Within spin-polarized r²SCAN+rVV10 on geometries relaxed without spin, a shorted capacitor of wurtzite AlN (0001) between LaO-ended LaNiO3(001) electrodes (8 cation planes thick, cubic perovskite LaNiO3 strained to fit the film, abrupt single-domain model) (remark: the same calculation in HSE06 missed its lab check; an electrode reconstructed; a band edge is near the Fermi level in r2SCAN+rVV10, so carriers may spill into the film) is found to have an electron barrier (interface that the polarization points away from) of 4.61 eV, an electron barrier (interface that the polarization points toward) of 0.16 eV, a hole barrier (interface that the polarization points away from) of 0.16 eV and a hole barrier (interface that the polarization points toward) of 4.61 eV.